Calculated properties

## InO in Immm
r2SCAN results
volume per atom: 18.3 Å³ per atom

## CuLa4Ru3 in Pmm2, No. 25
r2SCAN results
volume per atom: 23.9 Å³ per atom

## FeKO3 in Pm-3m, No. 221
PBEsol results
volume per atom: 10.7 Å³ per atom

## La2Pd4Pt2Al in C2/m
r2SCAN results
volume per atom: 19.0 Å³ per atom

## Al2Au6Cu in C2/m, No. 12
r2SCAN results
volume per atom: 16.4 Å³ per atom

## W2CoCuAl4 in R-3m
EAM (force field) results
volume per atom: 15.5 Å³ per atom

## AsGa5InSb5 in P3m1, No. 156, +2.4% uniaxial strain along [0001]
AM05 results
volume per atom: 29.2 Å³ per atom

## RuSc6Te2 in P-62m, No. 189, -0.75% uniaxial strain along [1-100]
PBEsol results
volume per atom: 21.3 Å³ per atom

## Sb2Sc3Te in P-3m1, No. 164
PBEsol results
volume per atom: 24.5 Å³ per atom

## InN6Sc2Y3 in Pmm2, No. 25
HSE06 results
volume per atom: 13.1 Å³ per atom

## NbCu8 in I4/mmm
PBEsol results
volume per atom: 12.2 Å³ per atom

## AsB5P2Sb2 in P1, No. 1, P1 order with 56% unlike pairs
r2SCAN results
volume per atom: 14.4 Å³ per atom